Calculations on Si–Si backbond rupture by NH$_{2}$O⁻ in an aqueous medium at a Si(100) site modeled as SiF$_{2}$-Si on an edge of a Si10 cage with H termination (1 M etchant, 3 more waters treated explicitly, associative channel) with r2SCAN-D4/SMD//B3LYP-D4 (remark: this method missed its lab check) yield a Gibbs energy barrier at 25 °C (largest rise from the reactants or any minimum reached first) of 31.8 kJ/mol and a log10 of the Eyring rate per bond in s⁻¹ (25 °C, 1 mol/L of etchant) of 7.2.
Calculations on HF attack on a SiF$_{3}$-OSi(OH)$_{3}$ cluster representing SiO$_{2}$ with Si–O bond rupture in aqueous medium (2 additional explicit water molecules, 1 M etchant, associative pathway, not the lowest path found) with ωB97M-V/C-PCM//B3LYP-D4 (remark: this method missed its lab check) yield a Gibbs energy barrier at 25 °C (largest rise from the reactants or any minimum reached first) of 56.0 kJ/mol.
With ωB97M-V/SMD//B3LYP-D4, we obtain for Sc–O bond cleavage in ScCl$_{2}$(H$_{2}$O)-OSc(OH)$_{2}$(H$_{2}$O) (a cluster model of Sc$_{2}$O$_{3}$) by HF together with H$_{3}$O⁺ in aqueous solution (pathway via initial coordination of the entering group to the metal, an alternative to the lowest one located, 3 additional explicit waters, preassembled etchant at 1 mol/L) (remark: this method missed its lab check; the metal has fewer neighbors than in many solids, so may react far more easily than its film; the metal may hold too few waters; ωB97M-V's barriers on metals are below measured ones; forms with a further bridge, which can be much lower, were left out) a Gibbs energy barrier at 25 °C (largest rise from the reactants or any minimum reached first) of 57.8 kJ/mol.
Calculations on aqueous Si-N bond scission in Si(OH)F$_{2}$-NHSiH$_{3}$ (a cluster representing silicon nitride) by H$_{3}$PO$_{4}$ in the presence of H$_{3}$O⁺ (3 extra explicit H2O, [preassociated etchant] = 1 M, associative alternative to the lowest-energy path found) with ωB97M-V/SMD//B3LYP-D4 (remark: this method missed its lab check; rough, as a constrained structure stands in for a saddle; ωB97M-V's Si-N barriers are far below those from measured etch rates) yield a Gibbs energy barrier at 25 °C (largest rise from the reactants or any minimum reached first) of 51.8 kJ/mol.
With PBE0-D3(BJ)/SMD//B3LYP-D4, we obtain for the aqueous cleavage of the Si-C bond of SiF3-CH=CH2 (a cluster model of a low-k film, as made or after a plasma) by acid hydrolysis with H3O⁺ (1 M etchant, 3 more waters treated explicitly, associative channel) (remark: this method missed its lab check; probably too high, as the hydronium must stay beside the bond) a Gibbs energy barrier at 25 °C (largest rise from the reactants or any minimum reached first) of 140.3 kJ/mol and a log10 of the Eyring rate per bond in s⁻¹ (25 °C, 1 mol/L of etchant) of -11.8.
Calculations on the aqueous cleavage of the Si-H bond in SiH$_{2}$(NH$_{2}$)-H (cluster model of H-rich nitride or polysilazane) by HF$_{2}$⁻ (3 additional explicit water molecules, 1 M etchant, associative pathway, not the lowest path found) with ωB97M-V/C-PCM//B3LYP-D4 (remark: this method missed its lab check) yield a Gibbs energy barrier at 25 °C (largest rise from the reactants or any minimum reached first) of 68.3 kJ/mol.
With ωB97M-V/C-PCM//B3LYP-D4, we obtain for aq. H$_{2}$O$_{2}$ oxidation of Si(GeH$_{3}$)(OH)$_{2}$-GeH$_{3}$ (Si-Ge bond, SiGe cluster model) (reactants plus 4 explicit H2O, etchant conc. 1 M, multistep oxidative route) (remark: this method missed its lab check; ωB97M-V's barriers for Ge and SiGe are far above those from measured etch rates) a Gibbs energy barrier at 25 °C (largest rise from the reactants or any minimum reached first) of 83.3 kJ/mol and a log10 of the Eyring rate per bond in s⁻¹ (25 °C, 1 mol/L of etchant) of -1.8.
With ωB97M-V/SMD//B3LYP-D4, we obtain for the aqueous cleavage of the Si-O bond of Si(OH)3-OPO(OH)2 (a cluster model of phosphosilicate glass) by HF with H3PO4 (3 extra explicit H2O, [preassociated etchant] = 1 M, associative alternative to the lowest-energy path found) (remark: this method missed its lab check) a Gibbs energy barrier at 25 °C (largest rise from the reactants or any minimum reached first) of 47.8 kJ/mol.
Calculations on cleavage of the Si-N bond of SiF$_{2}$-NH in ring SiF$_{2}$NH(SiH$_{2}$NH)$_{2}$, a cluster model of silicon nitride, by HF plus H$_{3}$O⁺ in water (3 additional explicit water molecules, 1 M preassociated etchant, associative pathway) with ωB97M-V/C-PCM//B3LYP-D4 (remark: this method missed its lab check; ωB97M-V's Si-N barriers are far below those from measured etch rates) yield a Gibbs energy barrier at 25 °C (largest rise from the reactants or any minimum reached first) of 21.2 kJ/mol and a log10 of the Eyring rate per bond in s⁻¹ (25 °C, 1 mol/L of preassociated etchant) of 9.1.
With DLPNO-CCSD(T)/CBS//B3LYP-D4 plus ωB97M-V/SMD solvation, we obtain for the aqueous cleavage of the Si-Cl bond of Si(SiH3)3-Cl (a cluster model of silicon after a halogen's etch) by acid hydrolysis with H3O⁺ (no further explicit waters, etchant at 1 mol/L, direct path with no adduct) (remark: this method missed its lab check; with so few waters the barrier may be far off) a Gibbs energy barrier at 25 °C (largest rise from the reactants or any minimum reached first) of 202.0 kJ/mol and a log10 of the Eyring rate per bond in s⁻¹ (25 °C, 1 mol/L of etchant) of -22.6.
With r2SCAN-D4/SMD//B3LYP-D4, we obtain for the aqueous cleavage of the In-O bond of In(OH)2(H2O)-OGa(OH)2(H2O) (a cluster model of an oxide of In, Ga, Zn or Sn, such as IGZO or ITO) by oxalic acid (with 3 extra explicit water molecules and 1 M etchant, route where the new group first attaches to the metal) (remark: this method missed its lab check; the metal has fewer neighbors than in many solids, so may react far more easily than its film; the metal may hold too few waters; ωB97M-V's barriers on metals are below measured ones; forms with a further bridge, which can be much lower, were left out) a Gibbs energy barrier at 25 °C (largest rise from the reactants or any minimum reached first) of 53.0 kJ/mol and a log10 of the Eyring rate per bond in s⁻¹ (25 °C, 1 mol/L of etchant) of 3.5.
With ωB97M-V/SMD//B3LYP-D4, we obtain for the aqueous cleavage of the Ge-Si bond of GeH2(OH)-SiH3 (a cluster model of SiGe) by OH⁻ with N(CH3)4⁺ (3 further explicit waters, etchant at 1 mol/L, its parts already together, an alternative to the lowest path found, direct path with no adduct) (remark: this method missed its lab check; ωB97M-V's barriers for Ge and SiGe are far above those from measured etch rates) a Gibbs energy barrier at 25 °C (largest rise from the reactants or any minimum reached first) of 84.4 kJ/mol.
Calculations on H$_{3}$O⁺-assisted cleavage of the Zr–N bond in ZrF$_{3}$-NHZr(OH)$_{3}$ (a model cluster for the oxidized zirconium nitride surface) by HF in water (with 3 extra waters treated explicitly, 1 mol L⁻¹ preassembled etchant, metal first coordinates the incoming group) with PBE0-D3(BJ)/SMD//B3LYP-D4 (remark: this method missed its lab check; the metal has fewer neighbors than in many solids, so may react far more easily than its film; the metal may hold too few waters; ωB97M-V's barriers on metals are below measured ones; forms with a further bridge, which can be much lower, were left out) yield a Gibbs energy barrier at 25 °C (largest rise from the reactants or any minimum reached first) of 53.6 kJ/mol and a log10 of the Eyring rate per bond in s⁻¹ (25 °C, 1 mol/L of preassociated etchant) of 3.4.
Calculations on HF-facilitated water attack on cluster-modeled SiO$_{2}$ (SiF$_{3}$-OSi(OH)$_{3}$) with Si-O bond rupture in an aqueous medium (1 M etchant, 3 more waters treated explicitly, associative channel) with LC-ωPBE-D3(BJ)/SMD//B3LYP-D4 (remark: this method missed its lab check; another of the molecules may react from a side branch more easily) yield a Gibbs energy barrier at 25 °C (largest rise from the reactants or any minimum reached first) of 39.8 kJ/mol and a log10 of the Eyring rate per bond in s⁻¹ (25 °C, 1 mol/L of etchant) of 5.8.
With ωB97M-V/C-PCM//B3LYP-D4, we obtain for the aqueous-phase reaction of OH⁻/N(CH$_{3}$)$_{4}$⁺ with the low-k OSG model cluster Si(OH)F$_{2}$–CH$_{3}$ that breaks the Si–C bond (3 additional explicit water molecules, 1 M preassociated etchant, associative pathway) (remark: this method missed its lab check) a Gibbs energy barrier at 25 °C (largest rise from the reactants or any minimum reached first) of 145.6 kJ/mol and a log10 of the Eyring rate per bond in s⁻¹ (25 °C, 1 mol/L of preassociated etchant) of -12.7.
With r2SCAN-D4/SMD//B3LYP-D4, we obtain for the aqueous oxidation of the Si-Si bond of SiH(SiH3)2-SiH3 (a cluster model of silicon) by HO2⁻ (no further explicit waters, etchant at 1 mol/L, an alternative to the lowest path found, multistep oxidation) (remark: this method missed its lab check; rough, as a constrained structure stands in for a saddle; with so few waters the barrier may be far off) a Gibbs energy barrier at 25 °C (largest rise from the reactants or any minimum reached first) of 28.5 kJ/mol.
With ωB97M-V/SMD//B3LYP-D4, we obtain for the Si–O bond-breaking reaction of the SiO$_{2}$ model cluster Si(OSiH$_{3}$)$_{2}$F-OSiH$_{3}$ with AcOH in water (1 M etchant, 3 more waters treated explicitly, associative channel) (remark: this method missed its lab check) a Gibbs energy barrier at 25 °C (largest rise from the reactants or any minimum reached first) of 75.9 kJ/mol, a log10 of the Eyring rate per bond in s⁻¹ (25 °C, 1 mol/L of etchant) of -0.5 and a log10 of the second-order Eyring rate constant per bond in L mol⁻¹ s⁻¹ (25 °C, dilute limit) of -0.5.
Calculations on the aqueous cleavage of the Al-O bond of AlCl2(H2O)-OAl(OH)2(H2O) (a cluster model of Al2O3) by HF (3 further explicit waters, etchant at 1 mol/L, a path on which the metal first binds the new group) with ωB97M-V/C-PCM//B3LYP-D4 (remark: this method missed its lab check; the metal has fewer neighbors than in many solids, so may react far more easily than its film; the metal may hold too few waters; ωB97M-V's barriers on metals are below measured ones; forms with a further bridge, which can be much lower, were left out) yield a Gibbs energy barrier at 25 °C (largest rise from the reactants or any minimum reached first) of 53.8 kJ/mol and a log10 of the Eyring rate per bond in s⁻¹ (25 °C, 1 mol/L of etchant) of 3.4.
With ωB97M-V/C-PCM//B3LYP-D4, we obtain for HBr attack on a WO$_{2}$(OH)-OWO$_{2}$OH cluster representing WO$_{3}$ with W–O bond rupture in aqueous medium (pathway via initial coordination of the entering group to the metal, an alternative to the lowest one located, 3 additional explicit waters, preassembled etchant at 1 mol/L) (remark: this method missed its lab check; the metal has fewer neighbors than in many solids, so may react far more easily than its film; the metal may hold too few waters; ωB97M-V's barriers on metals are below measured ones; forms with a further bridge, which can be much lower, were left out) a Gibbs energy barrier at 25 °C (largest rise from the reactants or any minimum reached first) of 65.6 kJ/mol.
Calculations on the aqueous cleavage of the Y-O bond of Y(OH)2(H2O)-OSi(OH)3 (a cluster model of a silicate of Y) by F⁻ (3 further explicit waters, etchant at 1 mol/L, an alternative to the lowest path found, a path on which the metal first binds the new group) with ωB97M-V/C-PCM//B3LYP-D4 (remark: this method missed its lab check; the vibrations don't confirm a saddle; the metal has fewer neighbors than in many solids, so may react far more easily than its film; the metal may hold too few waters; ωB97M-V's barriers on metals are below measured ones; forms with a further bridge, which can be much lower, were left out) yield a Gibbs energy barrier at 25 °C (largest rise from the reactants or any minimum reached first) of 36.6 kJ/mol.
With LC-ωPBE-D3(BJ)/SMD//B3LYP-D4, we obtain for Si-O bond breaking by F⁻(aq) in SiO$_{2}$ modeled as a Si(OH)F$_{2}$-OSiH$_{3}$ cluster (4 additional explicit water molecules, 1 M etchant, associative pathway, not the lowest path found) (remark: this method missed its lab check; the vibrations don't confirm a saddle) a Gibbs energy barrier at 25 °C (largest rise from the reactants or any minimum reached first) of 60.2 kJ/mol.
Calculations on the aqueous cleavage of the Si-O bond of SiF-O at a corner of the cube Si8O12, whose other corners bear H (a cluster model of SiO2) by water (helped by H3PO4) (3 further explicit waters, etchant at 1 mol/L, associative path) with ωB97M-V/C-PCM//B3LYP-D4 (remark: this method missed its lab check) yield a Gibbs energy barrier at 25 °C (largest rise from the reactants or any minimum reached first) of 86.3 kJ/mol and a log10 of the Eyring rate per bond in s⁻¹ (25 °C, 1 mol/L of etchant) of -2.3.
Calculations on the aqueous cleavage of the Mo-N bond of MoO2(OH)-NHMoO2OH (a cluster model of the oxidised surface of a nitride of Mo) by HCl (3 further explicit waters, etchant at 1 mol/L, its parts already together, a path on which the metal first binds the new group) with r2SCAN-D4/SMD//B3LYP-D4 (remark: this method missed its lab check; the metal has fewer neighbors than in many solids, so may react far more easily than its film; the metal may hold too few waters; ωB97M-V's barriers on metals are below measured ones; forms with a further bridge, which can be much lower, were left out) yield a Gibbs energy barrier at 25 °C (largest rise from the reactants or any minimum reached first) of 21.6 kJ/mol and a log10 of the Eyring rate per bond in s⁻¹ (25 °C, 1 mol/L of preassociated etchant) of 9.0.
With LC-ωPBE-D3(BJ)/SMD//B3LYP-D4, we obtain for the GeF$_{3}$-NHGe(OH)$_{3}$ + OH⁻ reaction in water (Ge–N cleavage, cluster model of an oxidized Ge nitride surface) (1 M etchant, 3 more waters treated explicitly, associative channel) (remark: this method missed its lab check) a Gibbs energy barrier at 25 °C (largest rise from the reactants or any minimum reached first) of 41.7 kJ/mol and a log10 of the Eyring rate per bond in s⁻¹ (25 °C, 1 mol/L of etchant) of 5.5.
With ωB97M-V/SMD//B3LYP-D4, we obtain for the aqueous cleavage of the Ta-O bond of TaO(OH)2-OTaO(OH)2 (a cluster model of Ta2O5) by HF (2 further explicit waters, etchant at 1 mol/L, an alternative to the lowest path found, a path on which the metal first binds the new group) (remark: this method missed its lab check; the metal has fewer neighbors than in many solids, so may react far more easily than its film; the metal may hold too few waters; ωB97M-V's barriers on metals are below measured ones; forms with a further bridge, which can be much lower, were left out) a Gibbs energy barrier at 25 °C (largest rise from the reactants or any minimum reached first) of 74.0 kJ/mol.
Calculations on Ge-O bond breaking in the cluster Ge(GeH$_{3}$)$_{2}$(OH)-OGeH$_{3}$, modelling the native oxide of germanium, by OH⁻ in aqueous solution (1 M etchant, 3 more waters treated explicitly, associative channel) with LC-ωPBE-D3(BJ)/SMD//B3LYP-D4 (remark: this method missed its lab check) yield a Gibbs energy barrier at 25 °C (largest rise from the reactants or any minimum reached first) of 44.9 kJ/mol and a log10 of the Eyring rate per bond in s⁻¹ (25 °C, 1 mol/L of etchant) of 4.9.
Calculations on H$_{3}$PO$_{4}$ attack on an Al(OH)F(H$_{2}$O)-NHAl(OH)$_{2}$(H$_{2}$O) cluster representing AlN with Al–N bond rupture in aqueous medium (with 3 extra explicit water molecules and 1 M etchant, route where the new group first attaches to the metal) with ωB97M-V/SMD//B3LYP-D4 (remark: this method missed its lab check; rough, as its top isn't a saddle; the metal has fewer neighbors than in many solids, so may react far more easily than its film; the metal may hold too few waters; ωB97M-V's barriers on metals are below measured ones; forms with a further bridge, which can be much lower, were left out) yield a Gibbs energy barrier at 25 °C (largest rise from the reactants or any minimum reached first) of 68.1 kJ/mol and a log10 of the Eyring rate per bond in s⁻¹ (25 °C, 1 mol/L of etchant) of 0.9.
Calculations on the oxidation reaction of GeH(SiH$_{3}$)$_{2}$-SiH$_{3}$ (cluster representation of SiGe) at its Ge–Si bond with the aqueous H$_{2}$O$_{2}$/F⁻ system (3 further explicit waters, etchant at 1 mol/L, its parts already together, a second alternative to the lowest path found, multistep oxidation) with LC-ωPBE-D3(BJ)/SMD//B3LYP-D4 (remark: this method missed its lab check; ωB97M-V's barriers for Ge and SiGe are far above those from measured etch rates) yield a Gibbs energy barrier at 25 °C (largest rise from the reactants or any minimum reached first) of 113.5 kJ/mol.
With ωB97M-V/C-PCM//B3LYP-D4, we obtain for H$_{3}$PO$_{4}$-promoted hydrolytic cleavage of the Si–O bond of Si(NH$_{2}$)(OH)$_{2}$-OSiH$_{3}$ (a cluster representing silicon oxynitride) in water (3 additional explicit water molecules, 1 M etchant, associative pathway, not the lowest path found) (remark: this method missed its lab check) a Gibbs energy barrier at 25 °C (largest rise from the reactants or any minimum reached first) of 67.6 kJ/mol.
With r2SCAN-D4/SMD//B3LYP-D4, we obtain for the aqueous cleavage of the Ge-O bond of GeH2(GeH3)-OH (a cluster model of germanium) by OH⁻ (1 M etchant, 3 more waters treated explicitly, associative channel) (remark: this method missed its lab check) a Gibbs energy barrier at 25 °C (largest rise from the reactants or any minimum reached first) of 34.9 kJ/mol and a log10 of the Eyring rate per bond in s⁻¹ (25 °C, 1 mol/L of etchant) of 6.7.
With r2SCAN-D4/SMD//B3LYP-D4, we obtain for the aqueous cleavage of the Si-N bond of SiF3-NHSiH3 (a cluster model of silicon nitride) by OH⁻ (2 further explicit waters, etchant at 1 mol/L, an alternative to the lowest path found, associative path) (remark: this method missed its lab check; ωB97M-V's Si-N barriers are far below those from measured etch rates) a Gibbs energy barrier at 25 °C (largest rise from the reactants or any minimum reached first) of 55.1 kJ/mol.
Calculations on Si–P bond cleavage of the SiH$_{2}$(OH)–PH$_{2}$ cluster (P-doped Si model) by NH$_{2}$O⁻ in water (1 M etchant, 3 more waters treated explicitly, associative channel) with LC-ωPBE-D3(BJ)/SMD//B3LYP-D4 (remark: this method missed its lab check) yield a Gibbs energy barrier at 25 °C (largest rise from the reactants or any minimum reached first) of 33.4 kJ/mol and a log10 of the Eyring rate per bond in s⁻¹ (25 °C, 1 mol/L of etchant) of 6.9.